{"compound": "Th2Cu2Sn", "space_group": "P4/mbm", "system": "(301) surface", "method": "r2SCAN meta-GGA", "work function [eV]": 3.3}
{"compound": "Mg4In5Al", "space_group": "P4/m", "system": "(210) surface", "method": "r2SCAN meta-GGA", "work function [eV]": 3.9}